Simulation summary

formula & space group & theory & remark & mean distance from the K site to its 2 nearest neighbours [Å] \\
\hline
KLi₂Sb & Amm2, orthorhombic & DFT-PBEsol & doubtful: the cell's symmetry or starting geometry may have kept it from a lower structure & 3.024 \\